Computed values

rutile SnO2 in P42/mnm, No. 136, Sn-site vacancy, charge -3, spin 1/2, about C1 symmetry, nucleus: Sn with 6 O at 2.01 to 2.08 Å, 2.06 Å from the atom with the most spin by HSE06 (remark: the isotropic part lacks core polarization) -> a_iso(¹¹⁹Sn) 242 MHz, ¹¹⁹Sn dipolar hyperfine coupling T (A∥ = a_iso + 2T) 5.32 MHz
monoclinic HfO2 in P21/c, Sn on Hf's site, charge -1, spin 1/2, about C1 symmetry, nucleus: Sn with 6 O at 2.06 to 2.37 Å, part of the defect and with the most spin by HSE06 (remark: this charge is never the stable one; the isotropic part lacks core polarization) -> a_iso(¹¹⁹Sn) -25721 MHz, ¹¹⁹Sn dipolar hyperfine coupling T (A∥ = a_iso + 2T) -73.0 MHz
InGaZnO4 in P2/m, No. 10, Sn-vacancy pair (Sn_In–V_In), Ga and Zn ordered in rows, charge -1, spin 1/2, on the In site with 6 O at a mean 2.19 Å and the In site with 6 O at a mean 2.19 Å, about C1 symmetry, nucleus: Sn with 6 O at 1.98 to 2.19 Å, part of the defect, 5.31 Å from the atom with the most spin by DD-PBE0 on HSE06 geometries (remark: the isotropic part lacks core polarization) -> a_iso(¹¹⁹Sn) 1.92 MHz, ¹¹⁹Sn dipolar hyperfine coupling T (A∥ = a_iso + 2T) -0.23 MHz